Simulation summary

Within r2SCAN+rVV10, half-Heusler MgPdSb is found to have an occupied Pd d-band width (central 80% of states) of 2.79 eV.